Simulation summary

product-side complex on the gas-phase ligand-exchange pathway from Ga(C₂H₅)₃ + AlCl₃ to Ga(C₂H₅)₂Cl + Al(C₂H₅)Cl₂, singlet spin state by ωB97X-D3(BJ) → ΔS with respect to the free reactants at 298 K and 1 bar -169.1 J/(mol K), r_Ga–Cl (extra reactant–reactant bond) 2.41 Å, Mayer bond order of the extra gallium–chlorine bond connecting the two reactant fragments 0.45, Hirshfeld group charge Q of the atoms originating from the first reactant 0.04 e
Ru(CH₂C(CH)CH₂)* → Ru* + CH₂C(CH)CH₂* on Ru(101̄1) by RPBE//rev-vdW-DF2 (remark: the saddle is mainly another motion than the bond's breaking) → activation barrier relative to the adsorbed reactant 0.94 eV
OH-terminated amorphous SiO₂ (4.1 OH nm⁻²), reaction O-H* + Mo(cht)(CO)3 → O-Mo(CO)3(cht·H)* (Mo(cht)(CO)3 = tricarbonyl(cycloheptatriene)molybdenum), 1.45 nm² supercell by rev-vdW-DF2//r2SCAN+rVV10 (remark: r2SCAN+rVV10 missed its lab check on barriers; a lower path may exist; one patch of a glass that a learned potential made; the slab has a lower form) → surface reaction barrier starting from the adsorbed state 1.09 eV, transition-state level, with the zero of energy at the separated reactants 0.05 eV
intermediate in the aqueous cleavage of the Si-N bond of Si(OH)3-NHSiH3 (a cluster model of silicon nitride) by HF, 3 further explicit waters, etchant at 1 mol/L, associative path; at this point: adduct by B3LYP-D4/C-PCM → length of the Si–N bond to the leaving group 1.958 Å, Si-F bond length (entering group) 1.707 Å, angle of the new bond relative to the bond to the leaving group 179 deg
reaction Ti(N(CH3)2)2Cl2* + H* → Ti(N(CH3)2)2Cl* + HCl* on Al-terminated Al3Ti(110) by r2SCAN+rVV10//rev-vdW-DF2 (remark: this method puts whole depositions too far uphill) → surface reaction energy ΔE, each adsorbate in its own cell 1.57 eV
Ti(OiPr)4 adsorbed on bare Ge(100), with buckled dimers (p(2×2)), not dissociated, surface concentration 0.39E14 cm-2 by r2SCAN+rVV10 → closest bonding distance of adsorbate O to surface Ge 1.96 Å, largest change in Ti–O bond distance upon adsorption 0.171 Å, largest change in C–O bond distance upon adsorption 0.061 Å
C dangling bond back-bonded to three Si atoms near the interface of SiO₂ on the polar (0001) and (000-1) faces of 4H-SiC, 0.8 Å into the 4H-SiC from interface 2, the C face, (000-1), of 4H-SiC against SiO2, total charge +1, reaction: among the atoms of C-H + H in a bond of the channel, a step that breaks C-H and Si-H and forms C-H and C-Si by HISS (remark: one path at one site in one model; the reactants have a lower arrangement; the same calculation in HSE06 missed its lab check) → energy of the initial state relative to the neutral dangling bond alone, H2 in the gas and a hole at the valence edge of 4H-SiC -1.97 eV
gaseous Hf(OMe)3, name: trimethoxohafnium by PBE0-D3(BJ)//ωB97X-D3(BJ) (remark: not checked against measurements) → vertical ionization energy 6.28 eV, adiabatic ionization energy 5.97 eV, vertical EA 0.24 eV, electron affinity (adiabatic) 0.29 eV, vertical photodetachment energy of the anion 0.31 eV
gaseous B(SiMe3)Cl, name: chloro(trimethylsilyl)boron by ωB97M-V//ωB97X-D3(BJ) (remark: not checked against measurements; a ground state's spin is unsure) → electron affinity (adiabatic) 0.64 eV
amorphous In-Ga oxide (In:Ga = 2:1), O atom (bonded to 2 In and 1 Ga; 2.27 Å from the defect) at an O vacancy (charge +2; the missing O was bonded to 2 In and 1 Ga; nearest metals Ga at 1.8 Å, In at 2.5 Å, In at 2.6 Å, In at 2.9 Å and In at 3.4 Å) by HSE06 on r2SCAN geometries (remark: such values missed their lab check; a learned potential made the glass; includes a lasting rearrangement of the glass) → ¹⁷O quadrupolar coupling constant C_Q 4.59 MHz
OH-covered m-HfO₂(001) with 7.6 nm⁻² bridge-bonded OH, etch step *Hf + *OH + HCl(g) + H2O(g) → *Hf-Cl + H2O(g) + H2O(g) (HCl turning OH into H2O, with H2O as the proton's relay), 1.06 nm² surface cell by HSE06-D3(BJ)//r2SCAN+rVV10 (remark: not checked against measurements; a better way to the gas may need less; no saddle was found) → effective activation energy Ea,eff (largest uphill climb from any state to a later one, desorption included) 1.90 eV
adsorbed cyclo-C(C)CHCHCHCH on the (111) surface of rhodium by RPBE//rev-vdW-DF2 (remark: the same calculation in rev-vdW-DF2 missed its lab check) → reaction energy of formation from gaseous CH₄ and gaseous H₂ 7.90 eV